Calculated properties

vdW-DF-cx predicts that hexagonal CN [P6_3mc] (remark: doubtful: it includes the strain energy of another functional's geometry) has a ΔE (vs. Pnnm phase) of 1563 meV per atom. MACE-MPA-0 (machine-learned potential) predicts that orthorhombic Co2N [Pbcn] has a ΔE (vs. Pnnm phase) of 14.81 meV per atom.